Calculated properties

Formula	Case	Theory	Remark	Result
clean Si(001)-(2×1) surface	band of the scissor of GeH2 bonded to Ge (mixed with the scissor of GeH2 bonded to Ge and Si; one mode per cell) at the reacting site after the step Ge2H6(g) → Ge2H5* + H* (at neighbouring atoms of two dimers in one row (bare Si and bare Si)), cell area 2.4 nm²	r2SCAN+rVV10	the product may have lower forms	harmonic wavenumber 828 cm-1; harmonic wavenumber with D in place of H 591 cm-1
(101)-oriented alpha-cristobalite SiO2 with 4.9 Q3 Si-OH surface sites per nm²	band of the rock of CH3 bonded to C (the lower in wavenumber of 2 such; 2 modes per cell) at the reacting site after the step O-H* + Hf(MeCp)2Me(OMe) → O-Hf(MeCp)2(OMe)* + CH4, cell area 1.6 nm²	DFT-PBEsol	such values missed their lab check in r2SCAN+rVV10; the product may have lower forms	harmonic wavenumber (intensity-weighted mean) 951 cm-1
(0001) face of beta-Si3N4 carrying 6.0 NH2 sites and 6.0 NH sites per nm²	band of the symmetric C-H stretch of CH3 bonded to C (mixed with the symmetric C-H stretch of CH2 bonded to two C; one mode per cell) at the reacting site after the step N-H* + Si(nPr)Cl3 → N-Si(nPr)Cl2* + HCl, cell area 1.5 nm²	rev-vdW-DF2	such values missed their lab check in r2SCAN+rVV10; the product may have lower forms	harmonic wavenumber 2929 cm-1
adsorbate-free (-111) face of monoclinic-phase HfO2	gain peak (mostly the C-H stretch of CH3 bonded to N; the higher in wavenumber of 2 such) in the infrared difference spectrum (after less before, reacting groups only, field normal to the surface, 20 cm-1 line width) of the step SiMe3(NMe2) → SiMe3* + NMe2*, cell area 1.3 nm²	r2SCAN+rVV10	such values missed their lab check in r2SCAN+rVV10; the product may have lower forms	harmonic wavenumber 3002 cm-1